First-principles data

formula, space group, theory, result
Bi2PdBa3, Pnma, r²SCAN+rVV10, volume 37.3 Å³/atom
Ca2Au5Zn4, Immm, DFT-r2SCAN, nearest neighbours (Au–Zn) 2.56 Å; nearest neighbours (Ca–Zn) 3.19 Å